First-principles data

Calculations on a Zn atom (neighbours O at 1.95, 1.95, 2.01 and 2.04 Å; nearest metal Zn at 2.78 Å; 2.17 Å from the defect) at interstitial H (charge +1; as a hydroxyl; nearest metals Zn at 2.2 Å, Zn at 2.3 Å, Zn at 2.5 Å, Zn at 2.7 Å and Zn at 2.7 Å) in amorphous indium zinc oxide with an atomic In:Zn ratio of 1:3 with HSE06 ΔSCF on r2SCAN geometries (remark: not checked against measurements; a learned potential made the glass; without the cell's charged background, about 0.2 eV higher per unit of positive charge) yield a Zn 2p chemical shift in binding energy, referenced to the average of all Zn sites in the defect-free film of -0.08 eV.
Calculations on the metal atom (of those within 4 Å) whose 1s level changes most at an O vacancy (charge +2) in underdense amorphous InGaZnO₄ of density 5.53 g/cm³ with HSE06 ΔSCF on r2SCAN geometries (remark: not checked against measurements; a learned potential made the glass; without the cell's charged background, about 0.2 eV higher per unit of positive charge; some sites include a lasting rearrangement of the glass) yield a mean Zn 2p binding energy of the 3 sites bound to 4 O minus that of all Zn atoms in the defect-free film of 0.36 eV.